DFT results

Mg2SeS in R-3m | r2SCAN | volume per atom 19 Å3/atom
Y15Ag16GaSe32 in P1 | revTPSS | volume per atom 24 Å3/atom
Tl4Au6Se5 (thallium gold selenide) in P-62c | r2SCANh | volume per atom 28 Å3/atom
Sc-Ag compound Sc3Ag in Imma | r2SCAN | volume per atom 22 Å3/atom